First-principles data

## monoclinic ordered In0.5Ga0.5Se (space group Cm)
r2SCAN+D3(BJ) results
volume: 26 Å³ per atom